Calculated properties

- orthorhombic Y2CoGa (Amm2): r2SCAN N(EF) 0.95 per eV per atom
- cubic Fe15Rh (Pm-3m): r2SCAN N(EF) 0.75 per eV per atom
- tetragonal Ba2CoRuO6 (I4/mmm): r2SCAN+U N(EF) 0.34 per eV per atom
- Ca2Pt4GeSb3 (P-4m2): r2SCAN N(EF) 0.49 per eV per atom
- Ru4GaAl3 (Pmmm): r2SCAN N(EF) 0.78 per eV per atom
- monoclinic NiRh3Se8 (C2/m): r2SCAN+rVV10 N(EF) 0.47 per eV per atom
- monoclinic YSc5P6 (C2/m): r2SCAN N(EF) 0.10 per eV per atom
- tetragonal YTaCo (P4/nmm): r2SCAN N(EF) 0.82 per eV per atom